Computed values

At the B3LYP level, CoAgCs2Cl6 (space group P-3m1) (on the lattice of Rb2AgCoCl6) shows a calculated smallest direct gap of 2.809 eV.
According to DFT (PBEsol), In2Au (space group Pnma) (+1.6% biaxial strain in the (100) plane) has a density of electronic states g(E) within roughly 0.4 eV on either side of the Fermi level of 0.392 states/eV per atom, an energy relative to the unstrained structure of 2.638 meV per atom and a ⟨σ∥⟩ (tension positive) of 1.273 GPa.
At the DFT (r2SCAN) level, GaAlV6 (space group P-4m2) (-1.5% biaxial strain in the (001) plane, other dimensions held) shows a net spin moment of 0.37 μB per atom.
According to hybrid DFT (HSE06), Ba5AuZn4 (space group P4/mmm) (-1.5% uniaxial strain along [100]) has a density of electronic states g(E) within roughly 0.2 eV on either side of the Fermi level of 0.791 states/eV per atom, an energy relative to the unstrained structure of 0.825 meV per atom and a longitudinal stress in uniaxial tension (+) or compression (−) of -0.560 GPa.
As measured, Mo (Im-3m) has a band gap of 0 eV (a metal, no gap). According to r2SCAN+rVV10, Mo (molybdenum) (space group Im-3m) has a calculated bandgap energy of 0.00 eV.
At the DFT (PBEsol) level, NbTaGa2O8 (space group Cmmm) (at 6 GPa) shows an average volume per atom of 10.6 Å3/atom.
At the DFT (PBEsol) level, TlHgRbCl6 (space group P312) shows an E_form of -1.00 eV per atom.
According to MACE-MPA-0+D3(BJ) (machine-learned potential), CH4N2Se (space group P-42_1m) (+2% biaxial strain in the (001) plane) has an energy relative to the unstrained structure of 0.760 meV per atom and a ⟨σ∥⟩ (tension positive) of 0.397 GPa.